First-principles data

Compound; Space group; System; Method; Remark; Result
rhombohedral InAu2Sb(11-20) surface; R-3m; 8.3-Å-thick slab; PBEsol+D3; -; density of states within about 0.2 eV of the Fermi energy 0.438 states/eV per atom
tetragonal Mg2PdSn2(001) surface; I41/amd; 14.7-Å-thick slab; r²SCAN+D3(BJ)-ATM; -; density of states within about 0.2 eV of the Fermi energy 0.373 states/eV per atom
orthorhombic WRh3(100) surface; Pmmn; 10.8-Å-thick slab; r²SCAN+SOC; -; density of states within about 0.2 eV of the Fermi energy 1.021 states/eV per atom
tetragonal Ta2MoPd(110) surface; P4/mmm; 6.9-Å-thick slab; DFT-r2SCAN; doubtful; density of states within about 0.2 eV of the Fermi energy 0.656 states/eV per atom
Ba4Sr2Ca3; C2/m; (010) surface, 4.7 Å film; DFT-PBEsol; doubtful; density of states within about 0.2 eV of the Fermi energy 2.075 states/eV per atom
tetragonal WMo; P4/nmm; -; DFT-r2SCAN; -; density of states within about 0.2 eV of the Fermi energy 0.502 states/eV per atom
tetragonal LaZr2Ir2; I4/mmm; -; DFT-PBEsol; -; "density of states within about 0.2 eV of the Fermi energy 0.734 states/eV per atom; arithmetic mean of the Voigt and Reuss shear moduli 33.94 GPa; Young's modulus (Voigt–Reuss–Hill average) 94.00 GPa; elastic constant C11 191.8 GPa; elastic constant C12 107.5 GPa; elastic constant C13 111.2 GPa"
hexagonal TiAg2(10-11) surface; P6/mmm; 6.7-Å-thick slab; DFT-HSE06; -; density of states within about 0.2 eV of the Fermi energy 0.668 states/eV per atom
MgZrPdZn; F-43m; (110) surface, 13.7 Å film; r²SCAN+SOC; -; density of states within about 0.2 eV of the Fermi energy 0.551 states/eV per atom
hexagonal Mg3Y3Pd2Au(10-10) surface; P-62m; 12.9-Å-thick slab; mBEEF; -; density of states within about 0.2 eV of the Fermi energy 0.846 states/eV per atom
monoclinic NbRh; P2/m; -; DFT-HSE06; -; density of states within about 0.2 eV of the Fermi energy 0.775 states/eV per atom
Mn2FeGa; -; (110) slab, ~8 Å thick, outermost Ga replaced by Sn; DFT-HSE06; -; "density of states within about 0.2 eV of the Fermi energy 0.289 states/eV per atom; spin polarization near the Fermi level 12.19 %; maximum local spin moment 3.800 μ_B"
monoclinic Rh2Cu5(110) surface; C2/c; 8.3-Å-thick slab; WC; -; density of states within about 0.2 eV of the Fermi energy 1.152 states/eV per atom
TiAuAl; P-6m2; -; OFR2; -; "density of states within about 0.2 eV of the Fermi energy 0.755 states/eV per atom; mean Fermi velocity ⟨v_F⟩ 3.199 10⁵ m/s"
LaGeI; P-3m1; sheet, 1 layer; HSE06+D3(BJ); doubtful; density of states within about 0.2 eV of the Fermi energy 0.259 states/eV per atom
PdNiIn2Bi; P3m1; (11-20) surface, 8.9 Å film; r²SCAN+rVV10; -; density of states within about 0.2 eV of the Fermi energy 0.454 states/eV per atom
tetragonal Ti3Mo2Al(101) surface; P4/mmm; 12.1-Å-thick slab; optB88-vdW; -; density of states within about 0.2 eV of the Fermi energy 1.057 states/eV per atom
trigonal SrMgZn2Ge2(11-20) surface; P-3m1; 6.4-Å-thick slab; DFT (LDA); -; density of states within about 0.2 eV of the Fermi energy 0.552 states/eV per atom
B11 TiAu(100) surface; -; 8.3-Å-thick slab; DFT-HSE06; -; density of states within about 0.2 eV of the Fermi energy 0.702 states/eV per atom
Pd8ZnIn2; -; (110) film, about 12 Å thick (on the ordered crystal's own axes), with Hg for the outermost In; DFT-r2SCAN; -; density of states within about 0.2 eV of the Fermi energy 0.400 states/eV per atom
AgCu2Al; P4mm; (110) surface, 4.3 Å film; DFT (LDA); -; density of states within about 0.2 eV of the Fermi energy 0.521 states/eV per atom
BaIr2; P4332; (001) surface, 10.0 Å film; PBEsol+SOC; -; density of states within about 0.2 eV of the Fermi energy 0.731 states/eV per atom
monoclinic W2Mo2Co; Cm; -; DFT-PBEsol; -; "density of states within about 0.2 eV of the Fermi energy 0.964 states/eV per atom; spin polarization near the Fermi level -16.15 %; arithmetic mean of the Voigt and Reuss shear moduli 106.2 GPa; Young's modulus (Voigt–Reuss–Hill average) 282.3 GPa; maximum local spin moment 1.302 μ_B; Poisson's ratio from the Hill-averaged bulk and shear moduli 0.330"
CoSeS; P213; (001) surface, 11.1 Å film; DFT-r2SCAN; -; density of states within about 0.2 eV of the Fermi energy 0.596 states/eV per atom
tetragonal Nb5S4(101) surface; I4/m; 9.3-Å-thick slab; DFT-r2SCAN; -; density of states within about 0.2 eV of the Fermi energy 0.588 states/eV per atom
monoclinic TaNi5(110) surface; C2/m; 12.8-Å-thick slab; DFT-r2SCAN; -; density of states within about 0.2 eV of the Fermi energy 0.842 states/eV per atom
rhombohedral SrCa2Mg2Ga2; R-3m; -; DFT-HSE06; -; density of states within about 0.2 eV of the Fermi energy 0.259 states/eV per atom
orthorhombic Au2Ag3(001) surface; Immm; 21.5-Å-thick slab; DFT-PBEsol; -; density of states within about 0.2 eV of the Fermi energy 0.261 states/eV per atom
NbRhAl2; -; (110) slab, slab thickness of about 8 Å, surface indexed in the ordered cell; HISS; -; density of states within about 0.2 eV of the Fermi energy 0.401 states/eV per atom
tetragonal MgPdAu6(100) surface; I4/mmm; 4.0-Å-thick slab; DFT-r2SCAN; -; density of states within about 0.2 eV of the Fermi energy 0.442 states/eV per atom
tetragonal MgMnCu2S4(100) surface; I-42m; 13.3-Å-thick slab; DFT-PBEsol; -; "density of states within about 0.2 eV of the Fermi energy 0.283 states/eV per atom; spin polarization near the Fermi level 98.09 %; maximum local spin moment 3.460 μ_B"
orthorhombic Y4ZnGa3(010) surface; Imm2; 4.3-Å-thick slab; DFT-r2SCAN; -; density of states within about 0.2 eV of the Fermi energy 0.934 states/eV per atom